rhombohedral ordered Mg0.4Zn0.6S0.4Te0.6 (R3m), uniaxial strain ε = -1% along [1-100]
functional: HSE06
lattice parameter a: 4.186 Å
lattice parameter c: 52.14 Å
crystal density: 4.325 g/cm^3
mean nearest-neighbour distance: 2.497 Å
distance from sulfur to the closest atom in its first coordination shell: 2.345 Å
maximum first-shell bond length around sulfur: 2.518 Å

rhombohedral MnCo4In3 (R-3m)
functional: PET-OMat-S (machine-learned potential)
average volume per atom: 14.4 A^3/atom

Mg3ZnO4 (Pmmm), -1% biaxial strain in the (100) plane
functional: PBEsol
energy difference ΔE with respect to the unstrained lattice: 2.389 meV/atom
mean in-plane stress σ_∥ (positive = tensile): -3.797 GPa

tetragonal Sc2RuAu (P4_2/mmc)
functional: PET-OMAD-S (machine-learned potential)
bulk modulus B: 128 GPa